AM05 run on AlGaIn₂Sb₃As [P1] (remark: doubtful: it includes the strain energy of another functional's geometry) finished: formation energy referenced to the Cm phases of In₃AlSb₃As and Ga₃AlSb₃As = 2.073 meV atom⁻¹